Simulation summary

CoFe2Mn2NiPd2 (Fmmm)
functional: GGA-PBEsol
mean separation ⟨d⟩ between manganese and its 12 closest neighbors: 2.606 Å

FeMn2Ni4Pt (Amm2)
functional: GGA-PBEsol
mean separation ⟨d⟩ between manganese and its 12 closest neighbors: 2.558 Å

FeMnNi8Pt2 (C2/m)
functional: r²SCAN
mean separation ⟨d⟩ between manganese and its 12 closest neighbors: 2.593 Å
mean separation ⟨d⟩ between iron and its 12 closest neighbors: 2.574 Å